Computed values

Formula, Space group, Theory, DOS near EF (about ±0.2 eV) [states/eV per atom], Fermi-surface average of vF [10⁵ m/s]
Ag3Sb, "Pmm2, #25", LDA, 0.265, 9.514